{"formula": "Sn₂SSe₃", "sg": "P3m1, no. 156", "case": "constrained to the W₂SSe₃ lattice", "xc": "optB88-vdW", "DOS within ~0.2 eV of EF [states/eV per atom]": 0.568}
{"formula": "Nb2SSeTe2", "sg": "P3m1", "case": "on the lattice of Re2SSeTe2", "xc": "DFT-LDA", "DOS within ~0.2 eV of EF [states/eV per atom]": 1.167}
{"formula": "B1 HfN", "xc": "GGA-PBE", "DOS within ~0.2 eV of EF [states/eV per atom]": 0.311, "⟨vF⟩ [10⁵ m/s]": 10.71, "polycrystalline shear modulus in the Voigt-Reuss-Hill approximation [GPa]": 155.9, "polycrystalline Young's modulus (Hill) [GPa]": 392.6, "C11 [GPa]": 590.5, "C12 [GPa]": 112.6, "measured": "shear modulus 202 GPa (cubic), Young's modulus 464 GPa (NaCl type), C11 679 GPa (rock salt), C12 119 GPa (rock salt)"}
{"formula": "LuTe", "sg": "F-43m", "xc": "GGA-PBEsol", "DOS within ~0.2 eV of EF [states/eV per atom]": 0.615, "⟨vF⟩ [10⁵ m/s]": 5.090, "total energy with respect to the NaCl-type structure [meV atom⁻¹]": 464.4}
{"formula": "Ag₆GaSn", "sg": "Pmm2, no. 25", "xc": "WC", "DOS within ~0.2 eV of EF [states/eV per atom]": 0.268}
{"formula": "NbMo₂", "sg": "P3̄m1, no. 164", "case": "(0001)-plane biaxial strain: +1.2%", "xc": "rSCAN", "DOS within ~0.2 eV of EF [states/eV per atom]": 0.515}
{"formula": "Ni₅AuSn₂", "sg": "Amm2, no. 38", "case": "-1.5% [010] uniaxial strain", "xc": "LAK", "DOS within ~0.2 eV of EF [states/eV per atom]": 0.536}
{"formula": "AgCrSe₂", "sg": "R3̄m, no. 166", "xc": "revPBE", "remark": "doubtful", "DOS within ~0.2 eV of EF [states/eV per atom]": 0.095, "spin polarization ratio near the Fermi energy [%]": 91.08}